Calculated properties

PET-OMat-S (machine-learned potential) gives ZrV₅CN₅ (space group P3m1, no. 156) (+1% isotropic strain within the (0001) plane) an E_strain of 3.331 meV per atom and an average in-plane stress (tensile positive) of 5.621 GPa.

Tersoff (force field) gives SiO₂ (space group P6₂22, no. 180) (+1% isotropic strain within the (0001) plane) an E_strain of 0.927 meV per atom and an average in-plane stress (tensile positive) of 1.042 GPa.

PBEsol gives BaPbTi₂O₆ (space group Pmm2, no. 25) (-2% uniaxial strain parallel to [001]) an E_strain of 1.108 meV per atom and a stress along the uniaxial loading direction (positive for tension) of -1.401 GPa.

PBE gives La₂PbSnO₆ (space group R3̄, no. 148) (+1.2% uniaxial strain parallel to [112̄0]) an E_strain of 0.853 meV per atom and a stress along the uniaxial loading direction (positive for tension) of 1.508 GPa.

PBEsol gives CdZnSe₂ (space group P3m1, no. 156) (+1% isotropic strain within the (0001) plane) an E_strain of 1.264 meV per atom and an average in-plane stress (tensile positive) of 0.942 GPa.

PET-OMAD-S+D3(BJ) (machine-learned potential) gives In5P2As2Sb (space group Imm2) (+1.5% biaxial strain in the (001) plane) an E_strain of 2.488 meV per atom and an average in-plane stress (tensile positive) of 0.958 GPa.

SevenNet-0 (machine-learned potential) gives pyrochlore Y2Hf2O7 (space group Fd-3m) (-1% uniaxial strain along [001]) an E_strain of 1.057 meV per atom and a stress along the uniaxial loading direction (positive for tension) of -2.552 GPa.

rigid-ion Morse (force field) predicts that MgZnO₂ (space group Pm, no. 6) (+2% isotropic strain within the (010) plane) has an E_strain of 4.375 meV per atom and an average in-plane stress (tensile positive) of 3.101 GPa.

SevenNet-l3i5 (machine-learned potential) gives GaAl₅N₆ (space group P31m, no. 157) (-2% isotropic strain within the (112̄0) plane) an E_strain of 10.40 meV per atom and an average in-plane stress (tensile positive) of -7.832 GPa.

PBE predicts that CaBe2Ge2-type SrPt₂As₂ (+1.5% uniaxial deformation along [100], cell otherwise fixed) has an E_strain of 1.661 meV per atom and a stress along the uniaxial loading direction (positive for tension) of 1.814 GPa.

RPBE predicts that a 2D form of PbCl₂ (+1% uniaxial strain along the shortest lattice vector) has an E_strain of 0.091 meV per atom and a uniaxial membrane stress (negative in compression) of 0.161 N/m.

PET-OMAD-S (machine-learned potential) gives Co2ZrSi2 (space group I4/mmm) (-3% biaxial strain in the (001) plane) an E_strain of 26.33 meV per atom and an average in-plane stress (tensile positive) of -11.22 GPa.